First-principles data

Crystal & Symmetry & Case & Functional & Remark & Result \\
\hline
the reaction Mo(CH2CHCH2)(CO)2* → Mo(CO)2* + CH2CHCH2* on Mo(321) & - & - & RPBE//rev-vdW-DF2 & the barrier may be far too high, as the path may not begin at the reactant's lowest pose; DFT didn't follow the whole path & activation energy from the adsorbed reactant 0.99 eV \\
TiSi (titanium silicide) & Pnma & freestanding 0.65 nm (100) film, 8 atomic layers thick, Ti surface and Si subsurface layers on each side, 0.86 Å apart before relaxation & DFT (r2SCAN) & - & optimized spacing between layers 1 and 2, counted from the top surface 0.286 angstrom; optimized spacing between layers 2 and 3, counted from the top surface 0.806 angstrom; optimized spacing between layers 3 and 4, counted from the top surface 0.826 angstrom \\